Calculated properties

1. Lu1 Mn2 Sn2 in I4/mmm, -3% biaxial strain in the (100) plane: MACE-MPA-0 (machine-learned potential) (remark: not the ground state) V/N 20 A^3/atom